{"compound": "OH adsorbed on Si(100)-(2×1), with one Cl on each dimer atom", "system": "coverage 0.85 per nm², reacted: its O on 2 Si, inserted into a surface bond, and in the surface 1 Si-Si bond opened", "method": "r2SCAN+rVV10", "remark": "not checked against measurements; electrons probably enter the slab's conduction band, so it's sensitive to the cell and method; other products may be lower", "adsorption energy with surface reaction, referenced to the gas-phase molecule (exothermic negative) [eV]": -2.86}
{"compound": "MoOCl₄(ads) on a-HfO₂, OH site density 6.7 /nm²", "system": "coverage 0.84 per nm², reacted: split into MoOCl3 (on O) and Cl (on Hf), 1 Mo-Cl bond opened", "method": "RPBE-D3//r2SCAN+rVV10", "remark": "not checked against measurements; one small patch, and a learned potential made the glass; other products may be lower", "adsorption energy with surface reaction, referenced to the gas-phase molecule (exothermic negative) [eV]": -1.92}
{"compound": "MeSH adsorbed on bare RuAl(110)", "system": "coverage 1.00 per nm², reacted: split into CH3S (on Ru) and H (on Ru), 1 S-H bond opened", "method": "rev-vdW-DF2", "remark": "the same calculation in r2SCAN+rVV10 missed its lab check; other products may be lower", "adsorption energy with surface reaction, referenced to the gas-phase molecule (exothermic negative) [eV]": -2.77}
{"compound": "bis(N,N'-diisopropylacetamidinato)magnesium adsorbed on α-cristobalite SiO2(101) with 4.9 single silanols per nm²", "system": "coverage 0.61 per nm², reacted: MgC16H36N4 (with H2 from the surface, on O), 2 Mg-N bonds opened", "method": "ωB97M-V//r2SCAN+rVV10", "remark": "the same calculation in r2SCAN+rVV10 missed its lab check; other products may be lower", "adsorption energy with surface reaction, referenced to the gas-phase molecule (exothermic negative) [eV]": -3.69}
{"compound": "acetic acid adsorbed on bare α-Al2O3(0001)", "system": "coverage 0.73 per nm², reacted: split into C2H3O2 (on Al) and H (on O), 1 O-H bond opened", "method": "HSE06-D3//r2SCAN+rVV10", "remark": "other products may be lower", "adsorption energy with surface reaction, referenced to the gas-phase molecule (exothermic negative) [eV]": -2.36}
{"compound": "1,3-dimethylimidazol-2-ylidene adsorbed on Si0.5Ge0.5(100)-(2×1), with one H on each dimer atom", "system": "coverage 0.82 per nm², reacted: C5H9N2 (with H from the surface, unbound)", "method": "HSE06-D3//r2SCAN+rVV10", "remark": "not checked against measurements; one random arrangement of the alloy; other products may be lower", "adsorption energy with surface reaction, referenced to the gas-phase molecule (exothermic negative) [eV]": -1.23}
{"compound": "GeH₄ on the bare (111) surface of bixbyite In₂O₃", "system": "coverage 0.56 per nm², reacted: split into GeH3 (on O) and H (on O), 1 Ge-H bond opened", "method": "rev-vdW-DF2//r2SCAN+rVV10", "remark": "not checked against measurements; electrons probably enter the slab's conduction band, so it's sensitive to the cell and method; other products may be lower", "adsorption energy with surface reaction, referenced to the gas-phase molecule (exothermic negative) [eV]": -1.08}
{"compound": "NF₃ adsorbed on Ru(0001)-(2×2)-O with 0.25 ML O in hcp hollows", "system": "coverage 0.99 per nm², reacted: split into NF (on Ru) and 2 × F (on Ru), 2 F-N bonds opened", "method": "rev-vdW-DF2", "remark": "not checked against measurements; other products may be lower", "adsorption energy with surface reaction, referenced to the gas-phase molecule (exothermic negative) [eV]": -5.26}
{"compound": "MoO₂Cl₂ on a Ge(100)-(2×1) slab whose dimer atoms each carry one H", "system": "coverage 0.78 per nm², reacted: its Mo on 1 Ge, 1 of its O on 1 Ge, inserted into a surface bond, and in the surface 1 Ge-Ge bond opened", "method": "ωB97M-V//r2SCAN+rVV10", "remark": "not checked against measurements; other products may be lower", "adsorption energy with surface reaction, referenced to the gas-phase molecule (exothermic negative) [eV]": -0.59}
{"compound": "SF4 adsorbed on bare CoSi2(111), ending in a Si-Co-Si trilayer", "system": "coverage 0.91 per nm², reacted: split into SF (on Co and Si) and 3 × F (on Si), 3 S-F bonds opened", "method": "vdW-DF2", "remark": "not checked against measurements; other products may be lower", "adsorption energy with surface reaction, referenced to the gas-phase molecule (exothermic negative) [eV]": -6.76}
{"compound": "W(CO)₆ adsorbed on Mo(110)-(2×1)-O with 0.5 ML O in threefold hollows", "system": "coverage 0.89 per nm², reacted: split into WC5O5 (on Mo and O) and CO (on Mo), 1 W-C bond opened", "method": "rev-vdW-DF2", "remark": "not checked against measurements; other products may be lower", "adsorption energy with surface reaction, referenced to the gas-phase molecule (exothermic negative) [eV]": -1.05}
{"compound": "F2 adsorbed on β-Si3N4(0001) with 6.0 F and 6.0 NH per nm²", "system": "coverage 0.67 per nm², reacted: split into F (on N) and F (on Si), 1 F-F bond opened", "method": "RPBE-D3//r2SCAN+rVV10", "remark": "not checked against measurements; other products may be lower", "adsorption energy with surface reaction, referenced to the gas-phase molecule (exothermic negative) [eV]": -1.82}
{"compound": "H₂O₂ on free-standing monolayer MoS₂ with 1/16 of the top-layer S atoms removed", "system": "coverage 0.72 per nm², reacted: split into O (on Mo) and OH2 (unbound), 1 O-O and 1 O-H bonds opened and 1 O-H bond formed", "method": "ωB97M-V//r2SCAN+rVV10", "remark": "not checked against measurements; other products may be lower", "adsorption energy with surface reaction, referenced to the gas-phase molecule (exothermic negative) [eV]": -5.82}
{"compound": "acetic acid adsorbed on bare hexagonal La2O3(0001)", "system": "coverage 0.83 per nm², reacted: split into C2H3O2 (on La) and H (on O), 1 O-H bond opened", "method": "ωB97M-V//r2SCAN+rVV10", "remark": "other products may be lower", "adsorption energy with surface reaction, referenced to the gas-phase molecule (exothermic negative) [eV]": -1.93}
{"compound": "Mn2(CO)10 adsorbed on bare Cu(111)", "system": "coverage 0.67 per nm², reacted: split into 2 × MnC5O5 (on Cu), 1 Mn-Mn bond opened", "method": "rev-vdW-DF2", "remark": "the same calculation in r2SCAN+rVV10 missed its lab check; other products may be lower", "adsorption energy with surface reaction, referenced to the gas-phase molecule (exothermic negative) [eV]": -1.62}
{"compound": "hexafluoroacetylacetone (enol) adsorbed on fluorinated wurtzite ZnO(10-10), with 11.9 F per nm²", "system": "coverage 0.75 per nm², reacted: split into C5HO2F6 (on Zn) and H (on O), 1 O-H bond opened", "method": "HSE06-D3//r2SCAN+rVV10", "remark": "not checked against measurements; the surface is metastable, as it has a lower form; other products may be lower", "adsorption energy with surface reaction, referenced to the gas-phase molecule (exothermic negative) [eV]": -0.93}